Simulation summary

We ran r²SCAN's bands fitted to HSE06's (with spin-orbit coupling) on Y₂Mo₄O₁₅ (P2₁/c) and found that its energy gap Eg of the band structure used, at the HSE06+SOC level is 4.80 eV.
When Ag₂CuCo₃O₆ (P-3m1) is calculated with r²SCAN+U, the rigidity modulus is 63 GPa and the E is 170 GPa.
When Pt₃B₂ (R-3c) is calculated with DFT-r2SCAN, the phonon-limited resistivity at 300 K along the most conductive direction (r2SCAN) is 8.23 μΩ·cm, the ρ_max/ρ_min over crystal directions in r2SCAN is 1.35, the phonon-limited resistivity at 77 K from the Ziman formula (r2SCAN) is 1.72 μΩ·cm, the temperature coefficient of the phonon-limited resistivity at 300 K in r2SCAN is 0.380 % per K, the Drude momentum relaxation time at T = 300 K calculated with r²SCAN is 19.7 fs and the intraband plasma energy at the r2SCAN level is 5.00 eV.
We ran phonons alone in r²SCAN, at 300 K on Hf₃Ti₂SnB₈ (P-6m2) and found that its electron mean free path λ at 300 K (r2SCAN) is 26.7 nm.
We ran DFT-r2SCAN on the (01-15) surface plane of Nb₂B₂C (R-3m) and found that its γ_surf is 1.76 J/m2.
When KIn₄(PF₆)₄Br (I4) is calculated with DFT-r2SCAN, the net magnetization is 0.00 Bohr magnetons per atom.
We ran DD-RSH-CAM with spin-orbit coupling on TlSbO₂ (C2/c) and found that its theoretical smallest vertical gap relative to the band gap Eg, both from DD-RSH-CAM is 1.22 eV.
We ran r²SCAN+rVV10 on the (1 0 1) surface plane of CaSn₄Te₅ (Imm2) and found that its γ_surf is 0.37 J/m2.
We ran DFT-HSE06 on KCuHfTeSe₂ (Cmcm) and found that its theoretical Eg is 0.53 eV.
We ran AMSET without the carriers' screening of phonons (r²SCAN's bands fitted to HSE06's, with spin-orbit coupling) on Ba₄Bi₂Te (I-42d) (temperature: 900, bands: hse06, carriers: electrons, doping: 19) and found that its thermoelectric power from AMSET for 10¹⁹ electrons/cm³ at 900 K is -487 uV/K, its maximum n-type power factor at 900 K (AMSET) is 3.8 μW/(cm K²), its peak n-type thermoelectric power factor S²σ at 900 K along the most favorable axis, from AMSET is 4.9 μW/(cm K²), its AMSET n-type PF_best/PF_worst at 900 K and the optimal doping for the best axis is 1.5 and its peak n-type ZT at 900 K with an assumed lattice thermal conductivity is 0.29.
We ran DFT-PBEsol on Nb₂Tc₂C₃ (C2/m) and found that its E_f is -0.29 eV/atom.
We ran DFT-HSE06 on CsSiBS4 (I-4) and found that its theoretical lowest direct bandgap is 4.59 eV.